Simulation summary

I in place of one Ti atom 2.2 Å below the TiN(100) surface by r2SCAN+rVV10 on rescaled rev-vdW-DF2 geometries (remark: the same calculation in rev-vdW-DF2 missed its lab check on pure metals; run without spin, though it may be magnetic; metastable, as the impurity lies over 1 eV lower away from the site) -> substitution energy ΔE_sub (I source: HI gas minus 0.5 H2, Ti sink: solid Ti) 12.91 eV, energy of segregation from the corresponding site 4.2 Å deep to this site (negative if favorable) 0.91 eV
B in place of Si at the MoSi2(110) (tetragonal) / TaN(0001) (WC-type, Ta-terminated) coincidence interface, one solute per 0.71 nm² of interface, lattice-matched at 4:9 surface cells with a 0.1° twist, mismatch strain of 2.8% and 2.5% taken up by TaN by r2SCAN (remark: not checked against measurements; an idealized interface, with no sites tried inside the TaN; the host has moments that may be an artifact; the conductor would break within itself first) -> E_seg,FS (substitutional site in bulk MoSi2, solute on the MoSi2 fracture surface, negative if favourable) -0.32 eV
reaction Hf(cyclo[CCHCHCHCH])CpCl* → HfCpCl* + cyclo[CCHCHCHCH]* on Hf/N-terminated HfN(100) by harmonic transition-state theory on optB88-vdW//rev-vdW-DF2 (remark: the same calculation in rev-vdW-DF2 missed its lab check on barriers) -> log10 of the forward rate constant in s⁻¹ at 200 °C -0.6, log10 of the forward rate constant in s⁻¹ at 300 °C 1.6, log10 of the forward rate constant in s⁻¹ at 400 °C 3.2, 300 °C reverse rate constant per site at unit coverages, log10(k/s⁻¹) 7.8
an Al vacancy near the interface of Si3N4 on the polar faces of Al0.25Ga0.75N, 3.9 Å into the Al0.25Ga0.75N from interface 2, the N face, (000-1), of Al0.25Ga0.75N against Si3N4, at a site bonded to 4 N by r2SCAN (remark: one site in one model; a metastable level in HSE06; the defect moves or rebonds away from this site; the same calculation in HSE06 missed its lab check) -> E(+3/+2) − E_V, with E_V of Al0.25Ga0.75N 0.51 eV
m-ZrO2, Be_Zr center, charge -2, C1 symmetry, local vibrational mode: the highest of 2 by r2SCAN (remark: its lab check passed, but had no case like this) -> ¹⁶O → ¹⁸O isotope shift of the harmonic frequency for an O atom 1.53 Å from the defect Be atom -9.3 cm⁻¹
clean Cu2O(111) slab, surface O atom (bonded to Cu, and to C of the adsorbate; 1.3 Å above the adsorbate-free surface's top heavy atom) beside reacted 1,3-dimethylimidazol-2-ylidene (turned into C5H8N2O (with O from the slab, with no bond to the surface)), θ = 0.81 nm⁻² by r2SCAN+rVV10 (remark: another termination may be more stable; the surface is metastable, as it has a lower form; includes a rearrangement of the slab; other products may be lower) -> internuclear distance of the oxygen-copper bond 1.87 angstrom, oxygen–carbon bond distance to the adsorbate 1.26 angstrom
otherwise H-covered Si0.75Ge0.25(001)-2×1, band of the antisymmetric deformation of SiH3 bonded to Si (4 modes per cell) at the reacting site after the step Si2H6(g) → SiH3* + SiH3* (at the two atoms of one dimer (bare Si and bare Si)), 2.4 nm² cell by r2SCAN+rVV10 (remark: not checked against measurements; the product may have lower forms) -> out-of-plane IR intensity per cell 4.7 km/mol
polar Pca2₁ ZrO2 containing Na on 6.25% of cation sites together with compensating O-site vacancies on 4.69% of O sites, zero stress, single Zr30Na2O61 SQS, single domain, axis 1 ∥ long axis, axis 3 ∥ P (fluorite reference) by LDA (remark: not checked against measurements) -> stiffness tensor element c44 68 GPa, stiffness tensor element c55 69 GPa, stiffness tensor element c66 94 GPa